Calculated properties

When hexagonal Mn6Cu5AuGa6 [P-62m] (two solute atoms far from each other) is calculated with r²SCAN, the density of states within about 0.4 eV of the Fermi level is 0.446 states/eV per atom, the spin polarisation near the Fermi level is -53.87 %, the net spin moment of the cell is 44.63 μB and the largest spin moment on one atom is 3.883 μB.